First-principles data

Task: estimate the DFT (PBEsol) result for triclinic CaAlGa₃O₇ (#1) (+2% uniaxial strain along [010], other dimensions held).
Answer: theoretical band gap 2.9 eV

Q: What does HSE06 hybrid DFT give for hexagonal WPt₅ (#189) (at 6 GPa)?
A: The theoretical band gap is 0.0 eV.

Task: estimate the HISS result for Ru7Rh (Cmm2).
Answer: theoretical band gap 0.0 eV

Q: What does SCAN+rVV10 give for BaZn2Si2 (P-3m1)?
A: The theoretical band gap is 0.0 eV.

Q: What does GW (G₀W₀@PBE) give for trigonal YAlN₂ (#156)?
A: The theoretical band gap is 2.6 eV.

Q: What does HISS give for orthorhombic Sc₃SiSe₂ (#71)?
A: The theoretical band gap is 0.0 eV.

Q: What does DFT-LDA give for monoclinic SnZrS₃Se (#8)?
A: The theoretical band gap is 0.0 eV.

Q: What does DFT (PBEsol) give for hexagonal BaGe₂Sn₃ (#191)?
A: The theoretical band gap is 0.0 eV.

Q: What does DFT (PBEsol) give for trigonal BeCd₂Te₃ (#156)?
A: The theoretical band gap is 1.0 eV.

Q: What does HSE06 hybrid DFT give for monoclinic SrTiP₂O₈ (#12)?
A: The theoretical band gap is 4.4 eV.
Experiment gives SrTiP2O8 (phase not stated) an optical gap of 3.6 eV (UV absorption edge, UV-Vis absorption).

Task: estimate the DSH+SOC result for rhombohedral CaCd₂ZnSe₄ (#160) (at 2 GPa).
Answer: theoretical band gap 2.3 eV

Task: estimate the HSEsol result for rhombohedral MgIn₂HfO₆ (#146) (-3% uniaxial strain along [11-20]).
Answer: theoretical band gap 4.1 eV